When Mn segregated to the Σ7 (21-30)[0001] symmetric tilt GB in hexagonal close-packed Ru (substituting for Ru, 1.64 solute atoms per nm²) is calculated with DFT-PBEsol, the magnetic moment of the Mn solute is 3.40 μB. When fcc Cu Σ5 (210)[001] symmetric tilt grain boundary with Mn segregant (substituting for Cu, 3.5 solute atoms per nm²) is calculated with DFT (LDA), the magnetic moment of the Mn solute is 3.70 μB.